triclinic GeSn3PO7 (P1) (close pair) was studied in PBE, where its shortest distance between the two P atoms equals 2.203 Å.
Within r2SCAN, monoclinic Hf9Si9C16P2 (Cm) (close pair) is found to have a shortest distance between the two P atoms of 3.284 Å.